DFT results

* diamond-cubic Ge (Fd$\bar{3}$m), aluminum–nitrogen complex (Al$_\text{Ge}$–N$_\text{Ge}$), at the measured lattice, charge -1, spin 1/2, about Cs symmetry, nucleus: Ge with 4 Ge at 2.45 Å, 6.22 Å from the atom with the most spin: hybrid DFT (HSE06) (remark: this charge is never the stable one) ∫(ρ↑ − ρ↓) dV over the atom's Voronoi cell 0.019 electrons, spin-up minus spin-down s occupation in the atom's PAW sphere 0.003 electrons, atomic p spin population ρ$_{p}$ (PAW sphere) 0.008 electrons